Calculated properties

[r2SCAN+rVV10] vacuum-separated Hf0.5Zr0.5O2 (112) slab containing 8 cation planes and constructed from the tetragonal structure (space group P42/nmc), indexed on a 3.6 × 3.6 × 5.2 Å cell, Hf and Zr in alternate planes, with 5 H2O taken up on each face per 37 Å² cell (remark: not checked against measurements; it may have no barrier to the lower form; some molecules are loosely bound and turn easily; sensitive to the arrangement of H; only metastable): relative change in interlayer spacing from the bulk value for cation layers 1 and 2 (layer 1 at the face with the higher vacuum level) = -3.5 %, relative change in interlayer spacing from the bulk value for cation layers 2 and 3 (layer 1 at the face with the higher vacuum level) = 6.3 %, relative change in interlayer spacing from the bulk value for cation layers 3 and 4 (layer 1 at the face with the higher vacuum level) = -2.1 %, relative change in interlayer spacing from the bulk value for cation layers 4 and 5 (layer 1 at the face with the higher vacuum level) = 4.1 %, relative change in interlayer spacing from the bulk value for cation layers 5 and 6 (layer 1 at the face with the higher vacuum level) = -2.7 %, relative change in interlayer spacing from the bulk value for cation layers 6 and 7 (layer 1 at the face with the higher vacuum level) = 5.3 %